crystal & space group & system & theory & remark & avg. transverse strain εT [%] \\
\hline
Zn2SSe & R3m & +1.5% uniaxial strain along [1-100] & PBE & - & -0.418 \\
rhombohedral InGa₂AlSb₄ & R3m & -1.5% [0001] uniaxial strain & r²SCAN & - & 0.318 \\
tetragonal Cr₂Tl & I4/mmm & +1% [001] uniaxial strain & PBEsol & - & -0.352 \\
trigonal WMoSe₃Te & P3m1 & -0.75% [112̄0] uniaxial strain & rev-vdW-DF2 & - & 0.140 \\
rhombohedral GaAl₃O₆ & R3 & +3% [0001] uniaxial strain & PBEsol & - & -0.562 \\
tetragonal TiWCr₂C₂ & P4mm & -1.5% [110] uniaxial strain & PBEsol & - & 0.301 \\
tetragonal Pb₃Sn₂Se₂Te₃ & I4mm & +1.5% [110] uniaxial strain & PBE & - & -0.150 \\
tetragonal FePt₃ & P4/mmm & -1.6% [001] uniaxial strain & PBEsol & - & 0.633 \\
Ga4N3As & P3m1 & +1.5% uniaxial strain along [1-100] & LDA & - & -0.403 \\
rhombohedral caesium manganese chloride & R3̄m & +3% [11̄00] uniaxial strain & PBEsol & not the ground state & -0.658 \\
wurtzite gallium mononitride & - & +1% [0001] uniaxial strain & PBEsol & - & -0.187 \\
rhombohedral Y₄CdAs₄S & R3m & -1% [0001] uniaxial strain & PBE & - & 0.416 \\